DFT results

Formula	Space group	System	Functional	Total magnetization of the cell [Bohr magnetons]	Maximum local spin moment [Bohr magnetons]
Rb2CoI4	P21/m	neutral Rb vacancy (11-fold site), 28-atom cell	PBEsol	13	2.330
VRbP2S7	C2	Br substitutional on S (Br_S) (site 2 of 4), substituted fraction x = 1/28	r²SCAN+D3(BJ)	9	2.221